Relaxed structures from a DFT study of one Kr atom in amorphous TiSi2O6

They can include metastable forms, forms that only their symmetry keeps from distorting, and reference structures, such as a clean host or a free molecule. Many lattices were held, and may come from another functional. Learned potentials proposed many of the starting structures, and made any amorphous part.

A cell of the film with one added Kr (1 Kr, 72 O, 24 Si and 12 Ti atoms), relaxed in r2SCAN+rVV10:
109
Lattice="11.7657 0.1765 -0.2044 0.1759 11.9293 0.0032 -0.2019 0.0015 11.8138" pbc="T T T"
O 9.073 7.593 0.121
O 11.739 0.505 0.408
Si 7.579 8.241 0.47
O 7.053 2.304 0.565
O 10.154 10.56 0.672
O 3.493 2.373 0.765
O 9.763 2.522 0.89
Si 4.877 7.315 1.094
O 6.506 7.301 1.23
O 4.34 8.837 1.222
O 7.605 9.661 1.231
Ti 11.566 2.093 1.286
Ti 3.058 10.092 1.379
Si 8.354 2.104 1.514
O 8.283 0.484 1.892
Ti 8.884 10.71 1.915
Si 2.827 2.909 2.132
O 2.554 4.52 2.078
O 1.538 9.324 2.051
O 4.291 6.46 2.309
O 1.418 2.2 2.381
O 3.769 11.406 2.399
O 8.127 2.931 2.891
Si 2.957 5.807 2.95
O 11.139 8.301 2.921
O 1.746 6.88 3.002
O 10.915 1.513 3.081
O 3.975 2.639 3.248
Si 1.005 8.3 3.181
O 9.083 9.825 3.691
O 6.44 10.823 3.657
O 8.846 7.225 3.869
Kr 11.283 4.867 3.997
Si 9.947 8.4 4.012
Ti 4.632 11.181 3.952
O 6.309 1.861 4.379
Si 7.837 2.348 4.367
O 3.333 5.381 4.456
Si 10.504 1.126 4.568
Si 4.73 2.163 4.586
O 3.959 9.659 4.584
O 8.846 1.111 4.709
O 1.281 8.954 4.657
O 5.945 5.636 4.919
Ti 7.362 6.811 4.937
Ti 7.465 10.119 4.905
O 11.132 11.488 4.892
O 4.128 0.708 5
O 6.739 8.474 5.149
O 8.112 3.545 5.436
Si 4.54 4.992 5.462
O 10.598 8.634 5.502
O 4.628 3.382 5.644
O 11.038 2.013 5.838
Ti 0.214 9.958 5.85
Ti 3.031 9.296 6.131
O 6.953 11.219 6.269
O 8.298 6.327 6.391
O 1.766 10.565 6.491
Ti 8.535 4.561 6.84
O 2.521 7.661 6.766
O 4.124 5.586 6.9
O 8.599 9.495 6.894
O 10.29 4.287 7.292
O 4.295 9.737 7.318
O 1.464 5.312 7.404
Si 2.786 6.251 7.528
Ti 10.11 8.544 7.604
Si 7.631 10.602 7.621
Ti 10.929 2.216 7.668
O 10.867 6.938 7.704
O 11.475 9.876 7.678
O 7.26 4.389 8.091
Ti 11.664 5.339 8.092
O 11.389 0.523 8.165
O 8.503 11.663 8.432
O 9.287 2.144 8.454
O 6.547 9.939 8.587
Si 4.956 9.807 8.789
O 0.32 3.02 8.97
Si 0.256 10.857 8.969
O 3.078 6.455 9.109
O 1.855 10.847 9.131
O 5.679 6.125 9.349
O 9.426 8.552 9.306
Si 8.527 1.033 9.366
Si 7.011 5.24 9.446
O 8.306 6.217 9.627
O 4.544 8.512 9.634
O 4.423 11.098 9.602
O 7.121 1.652 9.837
Si 4.397 6.934 9.902
O 0.185 5.183 10.094
O 11.361 10.698 10.204
Si 2.951 11.468 10.152
O 2.683 1.134 10.295
Si 8.512 7.671 10.304
Si 0.736 3.671 10.466
O 2.371 3.687 10.481
O 4.853 2.648 10.558
O 9.352 0.552 10.668
O 6.948 4.208 10.672
O 7.049 8.37 10.674
Si 6.43 2.687 10.873
Si 3.309 2.466 10.981
Si 10.654 11.558 11.386
O 4.228 6.682 11.49
O 2.636 10.775 11.575
O 0.146 2.988 11.776

A cell of the film with one added Kr (1 Kr, 72 O, 24 Si and 12 Ti atoms), relaxed in r2SCAN+rVV10:
109
Lattice="11.7657 0.1765 -0.2044 0.1759 11.9293 0.0032 -0.2019 0.0015 11.8138" pbc="T T T"
O 9.068 7.588 0.11
O 11.73 0.509 0.385
O 7.047 2.299 0.532
Si 7.574 8.238 0.456
O 10.14 10.568 0.645
O 3.502 2.391 0.746
O 9.756 2.521 0.876
Si 4.868 7.315 1.076
O 6.498 7.296 1.21
O 4.337 8.84 1.199
O 7.599 9.656 1.222
Ti 11.562 2.094 1.266
Ti 3.053 10.091 1.361
Si 8.342 2.103 1.49
O 8.269 0.484 1.873
Ti 8.877 10.712 1.896
O 1.536 9.319 2.033
Si 2.827 2.911 2.115
O 2.544 4.521 2.07
O 4.276 6.466 2.292
O 1.422 2.191 2.353
O 3.759 11.406 2.382
O 8.106 2.93 2.865
Si 2.947 5.81 2.938
O 11.131 8.311 2.905
O 1.731 6.878 2.997
O 10.917 1.508 3.058
O 3.975 2.642 3.231
Si 0.998 8.303 3.168
O 6.428 10.828 3.64
O 9.076 9.836 3.676
Kr 11.203 4.839 3.839
O 8.838 7.236 3.853
Ti 4.62 11.186 3.936
Si 9.94 8.411 3.997
Si 7.831 2.354 4.346
O 6.305 1.862 4.372
O 3.329 5.385 4.444
Si 10.504 1.132 4.547
Si 4.726 2.166 4.573
O 1.275 8.962 4.641
O 3.953 9.664 4.572
O 8.846 1.121 4.688
O 5.941 5.639 4.9
Ti 7.356 6.817 4.922
Ti 7.454 10.123 4.886
O 11.129 11.495 4.879
O 4.119 0.713 4.985
O 6.729 8.479 5.134
O 8.11 3.554 5.41
Si 4.538 4.997 5.446
O 10.592 8.643 5.487
O 4.623 3.386 5.63
O 11.041 2.026 5.811
Ti 0.21 9.965 5.836
Ti 3.027 9.301 6.12
O 6.952 11.22 6.253
O 8.295 6.331 6.372
O 1.763 10.57 6.479
O 2.515 7.663 6.743
Ti 8.533 4.565 6.819
O 4.125 5.593 6.884
O 8.59 9.488 6.886
O 10.292 4.295 7.259
O 4.292 9.734 7.309
O 1.464 5.315 7.385
Si 2.784 6.256 7.509
Ti 10.928 2.226 7.641
Ti 10.106 8.548 7.591
Si 7.627 10.605 7.607
O 10.866 6.943 7.681
O 11.47 9.883 7.66
O 11.384 0.532 8.137
O 7.256 4.397 8.07
Ti 11.662 5.344 8.07
O 9.281 2.153 8.421
O 8.507 11.667 8.408
O 6.542 9.955 8.579
Si 4.951 9.814 8.781
O 0.313 3.027 8.949
Si 0.248 10.867 8.948
O 3.075 6.467 9.089
O 1.846 10.857 9.116
Si 8.522 1.043 9.336
O 5.676 6.134 9.331
O 9.431 8.552 9.297
Si 7.007 5.247 9.426
O 8.304 6.221 9.61
O 4.544 8.521 9.631
O 4.413 11.106 9.589
O 7.113 1.66 9.8
Si 4.394 6.941 9.887
O 0.178 5.189 10.073
Si 2.941 11.475 10.139
O 11.347 10.71 10.179
O 2.674 1.141 10.284
Si 8.513 7.673 10.291
Si 0.729 3.677 10.446
O 4.846 2.654 10.527
O 2.364 3.694 10.461
O 9.344 0.569 10.645
O 6.942 4.212 10.649
O 7.051 8.374 10.66
Si 6.423 2.69 10.842
Si 3.305 2.476 10.961
Si 10.641 11.568 11.362
O 4.22 6.679 11.473
O 2.626 10.779 11.559
O 0.138 2.991 11.755

A cell of the film with one added Kr (1 Kr, 72 O, 24 Si and 12 Ti atoms), relaxed in r2SCAN+rVV10:
109
Lattice="11.7657 0.1765 -0.2044 0.1759 11.9293 0.0032 -0.2019 0.0015 11.8138" pbc="T T T"
O 0.355 3.084 0.001
O 9.036 7.474 0.308
O 11.742 0.553 0.404
Si 7.574 8.261 0.432
O 7.054 2.184 0.489
O 10.163 10.576 0.556
O 3.584 2.487 0.766
O 9.761 2.545 0.863
Si 4.799 7.366 1.08
O 6.427 7.373 1.129
O 4.262 8.885 1.232
O 7.58 9.707 1.153
Ti 11.578 2.145 1.28
Ti 2.927 10.08 1.374
Si 8.352 2.096 1.461
Ti 8.913 10.705 1.808
O 8.338 0.478 1.88
Si 2.856 2.941 2.128
O 2.547 4.543 2.099
O 1.453 9.265 2.06
O 1.467 2.188 2.336
O 4.249 6.52 2.322
O 3.572 11.429 2.393
O 8.073 2.941 2.819
O 11.092 8.255 2.93
Si 2.946 5.822 2.979
O 10.946 1.611 3.059
O 1.7 6.847 3.079
O 3.996 2.665 3.249
Si 0.948 8.262 3.218
O 9.023 9.804 3.58
O 6.275 10.873 3.588
O 8.838 7.19 3.88
Ti 4.48 11.199 3.918
Si 9.9 8.402 4.008
Si 7.841 2.375 4.312
O 6.335 1.827 4.357
Si 10.521 1.18 4.528
O 3.354 5.373 4.47
O 8.871 1.162 4.649
Si 4.771 2.174 4.565
O 3.893 9.675 4.623
O 1.21 8.948 4.678
Ti 7.411 10.138 4.701
O 11.131 11.534 4.822
O 5.958 5.678 4.883
O 4.14 0.73 4.983
Ti 7.391 6.81 4.984
O 6.803 8.512 5.15
O 8.093 3.572 5.383
Si 4.583 5.006 5.452
O 10.475 8.761 5.492
O 4.725 3.4 5.619
O 11.053 2.064 5.796
Ti 0.129 9.982 5.835
Ti 2.961 9.296 6.164
O 7.367 11.068 6.228
O 8.299 6.265 6.415
O 1.704 10.568 6.484
O 2.499 7.619 6.722
Ti 8.531 4.507 6.846
O 4.18 5.59 6.898
O 10.307 4.281 7.243
Kr 2.534 1.85 7.307
O 1.536 5.25 7.426
O 8.559 9.103 7.433
O 4.191 9.729 7.398
Si 2.824 6.24 7.511
Ti 10.908 2.254 7.618
O 10.935 6.881 7.587
O 11.469 9.901 7.68
Si 7.735 10.474 7.705
Ti 10.208 8.476 7.866
O 11.367 0.562 8.094
O 7.26 4.405 8.114
O 9.219 2.124 8.309
Ti -0.058 5.131 8.276
O 8.638 11.553 8.474
O 6.452 10.166 8.581
Si 4.907 9.866 8.838
Si 0.253 10.914 8.916
O 0.221 3.055 9.027
O 3.135 6.516 9.075
O 1.847 10.921 9.079
Si 8.545 1.013 9.294
Si 7.045 5.215 9.499
O 5.734 6.14 9.454
O 9.885 8.277 9.649
O 7.109 1.585 9.742
O 8.386 6.121 9.74
O 4.657 8.539 9.705
O 4.355 11.115 9.7
Si 4.427 6.962 9.923
O 0.233 5.245 10.075
O 11.376 10.782 10.158
Si 2.87 11.472 10.204
O 2.597 1.119 10.45
O 2.37 3.68 10.445
O 4.837 2.558 10.479
Si 0.733 3.724 10.48
Si 8.709 7.535 10.46
O 9.402 0.673 10.624
O 7.295 8.406 10.603
O 6.933 4.124 10.668
Si 6.416 2.597 10.806
Si 3.308 2.474 10.984
Si 10.673 11.636 11.335
O 4.13 6.712 11.494
O 2.461 10.693 11.553

A cell of the film with one added Kr (1 Kr, 72 O, 24 Si and 12 Ti atoms), relaxed in r2SCAN+rVV10:
109
Lattice="11.7657 0.1765 -0.2044 0.1759 11.9293 0.0032 -0.2019 0.0015 11.8138" pbc="T T T"
O 9.076 7.484 0.307
O 11.74 0.508 0.425
O 7.074 2.139 0.497
Si 7.607 8.253 0.456
O 10.21 10.504 0.574
O 3.538 2.403 0.742
O 9.766 2.561 0.869
Si 4.843 7.383 1.072
O 4.278 8.899 1.148
O 6.468 7.393 1.201
O 7.619 9.71 1.153
Ti 11.573 2.118 1.252
Ti 2.969 10.113 1.407
Si 8.372 2.067 1.468
Ti 8.964 10.674 1.829
O 8.394 0.446 1.869
O 2.613 4.553 2.042
Si 2.855 2.937 2.102
O 1.519 9.358 2.204
O 1.429 2.257 2.33
O 4.253 6.569 2.315
O 3.652 11.436 2.432
O 8.061 2.887 2.834
Si 2.957 5.836 2.942
O 10.933 1.535 3.03
O 1.697 6.85 3.034
O 11.121 8.292 2.959
O 3.98 2.64 3.236
Si 0.982 8.274 3.269
O 9.024 9.781 3.61
O 6.28 10.868 3.637
O 8.868 7.166 3.878
Si 9.914 8.389 4.03
Ti 4.49 11.212 3.99
Si 7.82 2.319 4.324
O 6.295 1.818 4.388
O 3.35 5.391 4.438
Si 10.508 1.108 4.499
O 8.853 1.099 4.642
Si 4.725 2.175 4.585
O 3.888 9.677 4.659
Ti 7.413 10.116 4.734
O 5.973 5.632 4.829
O 1.234 8.867 4.772
O 11.119 11.461 4.799
O 4.077 0.752 5.042
Ti 7.398 6.777 4.954
O 6.804 8.472 5.138
O 8.098 3.508 5.397
Si 4.578 5.015 5.419
O 10.48 8.721 5.524
O 4.654 3.408 5.627
O 11.063 1.986 5.761
Ti 0.145 9.952 5.864
Ti 2.985 9.332 6.225
O 7.314 11.053 6.258
O 8.295 6.225 6.392
O 1.702 10.596 6.497
Ti 8.566 4.473 6.826
O 4.217 5.65 6.853
O 2.549 7.682 6.866
O 10.347 4.212 7.193
O 1.572 5.266 7.371
O 8.56 9.101 7.394
O 4.239 9.839 7.408
Si 2.865 6.237 7.531
Ti 10.962 2.179 7.585
O 10.918 6.828 7.586
O 11.504 9.833 7.695
Si 7.739 10.462 7.72
Ti 10.202 8.439 7.825
O 11.441 0.489 8.053
O 7.35 4.339 8.136
Ti -0.033 5.079 8.194
O 9.312 2.083 8.37
O 8.666 11.542 8.461
O 6.493 10.145 8.649
O 0.378 2.957 8.887
Si 4.939 9.845 8.863
Si 0.298 10.853 8.921
O 3.19 6.375 9.109
O 1.89 10.827 9.126
Si 8.577 0.981 9.317
O 5.799 6.079 9.416
Si 7.113 5.166 9.507
O 9.848 8.284 9.611
O 4.664 8.456 9.611
O 7.138 1.57 9.74
O 8.434 6.091 9.76
O 4.387 11.028 9.813
Si 4.493 6.888 9.905
O 0.181 5.113 9.996
O 11.387 10.762 10.153
Si 2.896 11.463 10.225
O 2.655 1.134 10.299
Si 0.76 3.619 10.389
O 2.396 3.676 10.439
O 4.873 2.57 10.503
Si 8.713 7.521 10.46
O 7.275 8.35 10.628
O 9.387 0.605 10.667
O 6.993 4.094 10.692
Si 6.452 2.574 10.816
Si 3.33 2.457 10.954
Kr 1.046 7.742 11.288
Si 10.686 11.582 11.351
O 4.255 6.674 11.489
O 2.442 10.849 11.644
O 0.153 2.95 11.697

A cell of the film with one added Kr (1 Kr, 72 O, 24 Si and 12 Ti atoms), relaxed in r2SCAN+rVV10:
109
Lattice="11.7657 0.1765 -0.2044 0.1759 11.9293 0.0032 -0.2019 0.0015 11.8138" pbc="T T T"
O 8.852 7.596 0.373
Si 7.436 8.47 0.413
O 11.739 0.465 0.488
O 7.18 1.993 0.501
O 10.217 10.456 0.494
O 3.484 2.317 0.701
O 9.818 2.606 0.87
Si 4.614 7.764 1.007
O 7.539 9.941 1.069
O 6.232 7.712 1.151
O 4.147 9.289 1.246
Ti 11.598 2.12 1.258
Ti 2.689 10.314 1.438
Si 8.461 2.047 1.497
Kr 6.039 4.701 1.588
Ti 9.008 10.663 1.78
O 8.568 0.445 1.94
O 2.686 4.585 1.929
Si 2.861 2.959 2.048
O 1.354 9.245 2.069
O 3.941 6.878 2.152
O 1.412 2.359 2.345
O 3.28 11.622 2.534
O 8.11 2.884 2.839
Si 2.846 5.909 2.83
O 10.959 8.282 2.899
O 10.947 1.574 3.045
O 1.469 6.753 3.009
O 3.977 2.644 3.185
Si 0.823 8.221 3.198
O 8.892 9.757 3.544
O 6.102 10.974 3.612
O 8.74 7.151 3.864
Si 9.782 8.379 3.999
Ti 4.314 11.302 3.967
Si 7.811 2.385 4.343
O 3.347 5.497 4.305
O 6.277 1.914 4.4
Si 10.484 1.136 4.5
Si 4.697 2.234 4.567
O 3.753 9.742 4.616
Ti 7.296 10.171 4.626
O 8.838 1.173 4.682
O 1.102 8.863 4.68
O 5.925 5.694 4.824
O 11.023 11.463 4.758
Ti 7.326 6.838 5.006
O 4.05 0.824 5.062
O 6.722 8.548 5.125
O 8.072 3.593 5.401
Si 4.503 5.095 5.354
O 10.355 8.729 5.48
O 4.564 3.492 5.572
Ti 11.786 10.102 5.6
O 11.069 1.995 5.766
Ti 2.886 9.396 6.195
O 7.5 11.037 6.173
O 8.258 6.278 6.42
O 1.571 10.616 6.425
O 4.118 5.734 6.779
Ti 8.51 4.532 6.861
O 2.456 7.761 6.884
O 10.285 4.246 7.251
O 1.488 5.326 7.332
O 4.141 9.991 7.331
Si 2.781 6.298 7.504
O 8.485 9.015 7.519
Ti 10.924 2.201 7.576
O 10.857 6.85 7.686
O 11.438 9.851 7.676
Si 7.769 10.463 7.677
Ti 10.154 8.453 7.965
O 11.421 0.523 8.066
O 7.248 4.449 8.143
Ti -0.059 5.095 8.245
O 9.258 2.069 8.336
O 6.418 10.366 8.503
O 8.754 11.47 8.454
Si 4.954 9.758 8.706
O 0.356 2.987 8.862
Si 0.295 10.867 8.875
O 4.979 8.181 9.001
O 1.894 10.836 9.038
O 3.129 6.371 9.085
Si 8.61 0.924 9.295
Si 7.077 5.111 9.612
O 7.135 1.408 9.738
O 5.643 5.804 9.829
O 8.293 6.176 9.829
Si 4.459 6.9 9.827
O 9.831 8.295 9.75
O 0.296 5.116 10.03
O 4.299 10.552 9.952
O 11.445 10.757 10.135
O 2.964 0.998 10.188
Si 2.914 11.337 10.194
O 2.457 3.544 10.352
Si 0.821 3.584 10.367
Si 8.595 7.604 10.519
O 9.464 0.62 10.638
O 4.984 2.62 10.584
O 7.199 8.522 10.579
O 7.268 3.913 10.66
Si 6.566 2.466 10.829
Si 3.425 2.373 10.916
O 4.026 7.262 11.341
Si 10.73 11.564 11.333
O 2.257 10.924 11.603
O 0.215 2.886 11.66

A cell of the film (72 O, 24 Si and 12 Ti atoms), relaxed in r2SCAN+rVV10:
108
Lattice="11.7657 0.1765 -0.2044 0.1759 11.9293 0.0032 -0.2019 0.0015 11.8138" pbc="T T T"
O 9.025 7.478 0.321
O 11.731 0.538 0.432
Si 7.571 8.283 0.426
O 7.059 2.151 0.503
O 10.187 10.537 0.551
O 3.537 2.4 0.749
O 9.75 2.574 0.882
Si 4.779 7.427 1.062
O 6.406 7.416 1.121
O 7.586 9.729 1.148
O 4.253 8.955 1.157
Ti 11.563 2.15 1.267
Ti 2.906 10.13 1.377
Si 8.353 2.085 1.481
Ti 8.941 10.691 1.808
O 8.379 0.464 1.885
O 2.634 4.559 2.042
O 1.455 9.258 2.047
Si 2.858 2.942 2.11
O 1.427 2.273 2.338
O 4.214 6.625 2.326
O 3.526 11.443 2.454
O 8.031 2.912 2.84
Si 2.938 5.849 2.948
O 11.07 8.274 2.921
O 10.928 1.592 3.05
O 1.649 6.825 3.046
O 3.982 2.637 3.244
Si 0.931 8.259 3.203
O 8.994 9.79 3.584
O 6.23 10.906 3.621
O 8.833 7.174 3.882
Si 9.884 8.396 4.011
Ti 4.439 11.23 3.976
Si 7.807 2.361 4.34
O 6.289 1.847 4.429
O 3.338 5.405 4.441
Si 10.5 1.16 4.517
Si 4.714 2.185 4.606
O 8.848 1.152 4.659
O 1.198 8.94 4.665
O 3.886 9.685 4.656
Ti 7.381 10.13 4.692
O 5.955 5.644 4.847
O 11.1 11.509 4.804
Ti 7.377 6.793 4.973
O 4.068 0.759 5.055
O 6.784 8.496 5.134
O 8.09 3.56 5.403
Si 4.558 5.03 5.431
O 10.465 8.75 5.492
O 4.622 3.423 5.643
O 11.056 2.034 5.784
Ti 0.119 9.97 5.821
Ti 2.958 9.329 6.201
O 7.386 11.04 6.229
O 8.277 6.255 6.413
O 1.683 10.592 6.469
O 2.47 7.669 6.775
Ti 8.538 4.504 6.854
O 4.192 5.675 6.862
O 10.319 4.26 7.236
O 1.555 5.261 7.386
O 4.192 9.779 7.42
Si 2.826 6.266 7.508
O 8.567 9.084 7.464
Ti 10.938 2.232 7.605
O 10.933 6.866 7.577
O 11.484 9.882 7.681
Si 7.752 10.465 7.713
Ti 10.22 8.463 7.881
O 11.416 0.546 8.079
O 7.286 4.388 8.136
Ti -0.041 5.115 8.232
O 9.268 2.114 8.349
O 8.659 11.554 8.467
O 6.464 10.184 8.592
O 0.336 3.021 8.935
Si 4.926 9.86 8.855
Si 0.284 10.896 8.91
O 3.141 6.484 9.079
O 1.879 10.88 9.084
Si 8.564 1.002 9.309
Si 7.071 5.196 9.523
O 5.737 6.085 9.49
O 7.124 1.576 9.748
O 8.394 6.127 9.749
O 9.914 8.263 9.668
O 4.694 8.496 9.663
O 4.375 11.067 9.774
Si 4.434 6.932 9.923
O 0.213 5.195 10.033
O 11.402 10.784 10.155
Si 2.885 11.494 10.194
O 2.644 1.162 10.299
Si 0.754 3.684 10.428
O 4.865 2.597 10.507
O 2.391 3.706 10.464
Si 8.721 7.539 10.471
O 9.402 0.644 10.646
O 7.313 8.423 10.597
O 7 4.104 10.696
Si 6.445 2.589 10.821
Si 3.323 2.478 10.963
Si 10.688 11.614 11.342
O 4.116 6.727 11.496
O 2.428 10.842 11.596
O 0.14 3.014 11.733
